Simulation summary

Q: What does r²SCAN+U give for CrFe$_{2}$O$_{12}$V$_{3}$ (No. 2)?
A: The shear modulus is 47 GPa and the Young's modulus is 122 GPa.

Task: estimate the DFT-r2SCAN result for Ga$_{2}$Ta$_{7}$(001) surface (No. 139).
Answer: work function 4.57 eV